DFT results

| Crystal | Symmetry | Case | Functional | Result |
|---|---|---|---|---|
| TiCo | Pm-3m | -3.6% [111] uniaxial strain | WC | DOS near E_F (about ±0.2 eV) 1.169 states/eV per atom; mean Fermi velocity ⟨v_F⟩ 3.189 10⁵ m/s; spin polarization near the Fermi level 7.55 %; total energy per atom referenced to zero strain 0.785 meV per atom; uniaxial tensile stress (negative in compression) -7.293 GPa |
| CrSn4C5 | P3m1 | - | DFT (r2SCAN) | DOS near E_F (about ±0.2 eV) 0.123 states/eV per atom; spin polarization near the Fermi level 89.39 %; maximum site-projected spin moment 2.363 μ_B |
| TeS | P63mc | - | TM | DOS near E_F (about ±0.2 eV) 0.361 states/eV per atom; mean Fermi velocity ⟨v_F⟩ 2.353 10⁵ m/s; energy relative to the P1 phase 491.7 meV per atom |
| TiCo4Ir3 | I4/mmm | 9 GPa | DFT (PBEsol) | DOS near E_F (about ±0.2 eV) 1.713 states/eV per atom; spin polarization near the Fermi level -40.59 %; maximum site-projected spin moment 1.227 μ_B |
| TaOsAgO6 | P312 | -1% biaxial strain in the (0001) plane | DFT (PBEsol) | DOS near E_F (about ±0.2 eV) 0.444 states/eV per atom; spin polarization near the Fermi level 31.79 %; maximum site-projected spin moment 1.221 μ_B; total energy per atom referenced to zero strain 1.981 meV per atom; average in-plane stress (tensile positive) -2.363 GPa |
| V5Ir | Cmmm | 2 GPa | DFT (r2SCAN) | DOS near E_F (about ±0.2 eV) 0.728 states/eV per atom |
| Ba3SiBr2 | Immm | fixed Ba3SiCl2 cell | WC | DOS near E_F (about ±0.2 eV) 0.396 states/eV per atom |
| HfW3N2 | P4mm | - | hybrid DFT (HSE06) | DOS near E_F (about ±0.2 eV) 0.239 states/eV per atom; VRH shear modulus G 179.3 GPa; Hill-averaged Young's modulus 455.0 GPa; C11 572.2 GPa; C12 238.0 GPa; C13 191.2 GPa |